transition-state theory on CCSD(T)//PBE0-D3(BJ) gives the gas-phase reaction WF4 + SiH4 → WHF3 + SiH3F (remark: not checked against measurements; the products need a change of spin; oxidative addition wasn't searched) a log10 k_eff (s⁻¹) per molecule at 100 Pa co-reactant pressure and 200 °C of -4.3, a log10 k_eff (s⁻¹) per molecule at 100 Pa co-reactant pressure and 300 °C of -3.1 and a log10 k_eff (s⁻¹) per molecule at 100 Pa co-reactant pressure and 400 °C of -2.2.